| crystal | symmetry | theory | formation energy [eV per atom] |
|---|---|---|---|
| CuIO6Sr | R3, rhombohedral | r²SCAN+rVV10 | -1.2 |
| thallium barium tin telluride Tl4BaSnTe4 | R-3m, rhombohedral | r²SCAN+rVV10 | -0.6 |